Bi2CN2O2 (P-3m1, trigonal); evGW0@r2SCAN; theoretical min. direct gap 3.230 eV; median optical transition energy 6.427 eV
ordered BiOCl0.5Br0.5, 2D sheet, -1% biaxial strain in its plane; HSE06 hybrid DFT; theoretical min. direct gap 4.220 eV
CuAg3Hg2Si2S8 (P1, triclinic), at 0.5 GPa; HSE06 hybrid DFT; theoretical min. direct gap 1.704 eV
Ag2CdGeS3Te (Cm); vdW-DF-cx; theoretical min. direct gap 0.274 eV
RbPbBi (P63mc, hexagonal); WC; theoretical min. direct gap 0.423 eV
C6H8O4 (P1), +1.2% biaxial strain in the (010) plane; HSE06+D3; theoretical min. direct gap 5.018 eV; hole effective mass (harmonic mean over directions) 4.842 m0
Mg3In2O6 (R3m, rhombohedral); HSEsol; theoretical min. direct gap 3.120 eV; hole effective mass (harmonic mean over directions) 2.212 m0
ordered BeSiP1.5Sb0.5 (C2, monoclinic); HSE06 hybrid DFT; theoretical min. direct gap 1.466 eV; hole effective mass (harmonic mean over directions) 0.271 m0
PbSbAsO6 (P312); evGW0@r2SCAN; theoretical min. direct gap 4.902 eV
C18Br6 (Fdd2, orthorhombic), at 4.5 GPa; HSE06+D3(BJ); theoretical min. direct gap 1.881 eV
ordered Ga0.5Al0.5P0.5As0.5 (Pmm2, orthorhombic), -1% biaxial strain in the (001) plane; HSE06 hybrid DFT; theoretical min. direct gap 2.187 eV
Ge4Si7C (P3m1, trigonal); HISS; theoretical min. direct gap 0.226 eV